Computed values

Compound & Space group & Case & Method & N(E) within ~0.4 eV of E_F [states/eV per atom] \\
\hline
Ti₂Ni & Fd3̄m & Bi_Ti defect (14-fold site), sublattice concentration 1/16 & HSE06 & 0.647 \\
W3Mo3Ni2 & P4mm & neutral W-on-Ni antisite (next to 4 Mo and 8 W), 32-atom cell & HSE06 & 0.632 \\
CaYSe₂ & P4/mmm & - & rev-vdW-DF2 & 0.313 \\
Au3Ag2 & P4/m & neutral Au vacancy (next to 4 Ag and 8 Au), 30-atom cell & OFR2 & 0.268 \\
blue gold (AuIn₂) & - & Ti_In defect, doped with 25% titanium & SG4 & 0.505 \\
Nb₁₀Si₇ & P3̄1m & As_Si defect (6-fold site), sublattice concentration 1/14 & HISS & 0.371 \\
khatyrkite (Al₂Cu) & - & Ni_Al defect, doped with 25% nickel & HISS & 0.285 \\
La₂Ir₄AsP₃ & P4̄m2 & - & r2SCAN+SOC & 0.439 \\
RuO2 & Pa-3 & Br substituting for O, 1 in 16 & r2SCAN & 0.504 \\
Ni₂In₅Au₃Ag₂ & Imm2 & - & r2SCAN & 0.372 \\
NbRh3 & Pm-3m & - & TM & 0.607 \\
LaPt & Cmcm & neutral La-on-Pt antisite, 24-atom cell & r2SCAN & 0.728 \\